DFT results

| Compound | Space group | Functional | Highest longitudinal piezoelectric g constant [mV m/N] | Highest piezoelectric coupling k² for thickness-longitudinal vibration [%] | max. thickness-shear k² [%] | Maximum piezoelectric energy-harvesting FOM (e31,f)²/(ε_0ε_r) [GPa] |
|---|---|---|---|---|---|---|
| monoclinic CaLaFeMoO6 | P21, no. 4 | r²SCAN+U, with HSE06's ε∞ | 13.5 | 0.7 | 1.5 | 1.0 |
| monoclinic CaLaFeSnO6 | P21, no. 4 | r²SCAN+U, with HSE06's ε∞ | 16.3 | 1.0 | 1.9 | 1.1 |